Computed values

crystal; symmetry; functional; result
BaPt4Si12 (barium platinum silicide); Im-3; r2SCAN; "5d-projected local density of states at the Fermi level per eV per barium atom 0.35; 5d-projected local density of states at the Fermi level per eV per platinum atom 0.16; 3p-projected local density of states at the Fermi level per eV per silicon atom 0.61"
Ba4Sn5Ge2 (barium tin germanide); P2/m; r2SCAN; "5d-projected local density of states at the Fermi level per eV per barium atom 0.55; 5s-projected local density of states at the Fermi level per eV per tin atom 0.051; 5p-projected local density of states at the Fermi level per eV per tin atom 0.42; 4s-projected local density of states at the Fermi level per eV per germanium atom 0.073; 4p-projected local density of states at the Fermi level per eV per germanium atom 0.36"
Ba2AgAu3As4 (barium silver gold arsenide); P-4m2; r2SCAN; "5d-projected local density of states at the Fermi level per eV per barium atom 0.19; 4d-projected local density of states at the Fermi level per eV per silver atom 0.11; 5d-projected local density of states at the Fermi level per eV per gold atom 0.22; 4s-projected local density of states at the Fermi level per eV per arsenic atom 0.027; 4p-projected local density of states at the Fermi level per eV per arsenic atom 0.64"
NaPbIn2I6 (sodium lead indium iodide); R3; r2SCAN+rVV10; "6s-projected local density of states at the Fermi level per eV per lead atom 0.014; 6p-projected local density of states at the Fermi level per eV per lead atom 0.088; 5s-projected local density of states at the Fermi level per eV per indium atom 0.69; 5p-projected local density of states at the Fermi level per eV per indium atom 0.060; 5p-projected local density of states at the Fermi level per eV per iodine atom 0.25"
Sr2Rh4InSb3 (strontium rhodium indium antimonide); P-4m2; r2SCAN; "4d-projected local density of states at the Fermi level per eV per strontium atom 0.47; 4d-projected local density of states at the Fermi level per eV per rhodium atom 0.67; 5s-projected local density of states at the Fermi level per eV per indium atom 0.054; 5p-projected local density of states at the Fermi level per eV per indium atom 0.48; 5s-projected local density of states at the Fermi level per eV per antimony atom 0.042; 5p-projected local density of states at the Fermi level per eV per antimony atom 0.45"
Pt3CrO8; P63mc; r2SCAN; "5d-projected local density of states at the Fermi level per eV per platinum atom 0.13; 3d-projected local density of states at the Fermi level per eV per chromium atom 0.42; 2p-projected local density of states at the Fermi level per eV per oxygen atom 0.10"
WCo3Ni4 intermetallic; I4/mmm; r2SCAN; "5d-projected local density of states at the Fermi level per eV per tungsten atom 0.65; 3d-projected local density of states at the Fermi level per eV per cobalt atom 0.88; 3d-projected local density of states at the Fermi level per eV per nickel atom 0.48"
Y2Ni3AuSn4 intermetallic; P-4m2; r2SCAN; "4d-projected local density of states at the Fermi level per eV per yttrium atom 0.58; 3d-projected local density of states at the Fermi level per eV per nickel atom 0.46; 5d-projected local density of states at the Fermi level per eV per gold atom 0.095; 5s-projected local density of states at the Fermi level per eV per tin atom 0.036; 5p-projected local density of states at the Fermi level per eV per tin atom 0.27"